Compound, Space group, Theory, Formation energy from the elements [eV atom⁻¹]
Mg-Pt-Pd compound MgPt4Pd4, I4/mmm, vdW-DF2, -0.3